Computed values

compound  case  method  remark  result
calcium- and hafnium-codoped wurtzite GaN, with 16.7% and 16.7% of cation sites occupied, respectively  (0001)-oriented film at +2% biaxial strain, single Ga32Ca8Hf8N48 special quasirandom structure  DFT (PBEsol)  not checked against measurements  a-axis length 3.416 angstrom; c-axis length 5.179 angstrom
titanium-doped HfO2 in the polar Pca2_1 phase, Ti on 6.25% of cation sites  (001)-oriented film at +2% biaxial strain, single Hf30Ti2O64 special quasirandom structure  DFT-LDA  not checked against measurements  a-axis length 5.273 angstrom; b-axis lattice parameter 5.057 angstrom; c-axis length 4.925 angstrom
anatase TiO2 co-doped with 2 In and 2 Ta on Ti sites per 8 formula units  most stable of the configurations tested, unstressed P-1 structure, axes as in ideal anatase with a ≤ b  DFT (PBEsol)  not checked against measurements  unit-cell dimension a 3.861 angstrom; unit cell parameter b 3.868 angstrom; cell length c 10.099 angstrom; volume per formula unit 37.71 Å³; maximum deviation from 90° of the angles between lattice vectors 0.5 °
polar orthorhombic (Pca21) Hf0.5Zr0.5O2 with Ti on 12.5% of the cation sites  (111) film at 0% biaxial strain, one quasi-random Hf14Zr14Ti4O64 cell  DFT (r2SCAN)  not checked against measurements  a-axis length 5.272 angstrom; b-axis lattice parameter 5.001 angstrom; c-axis length 5.053 angstrom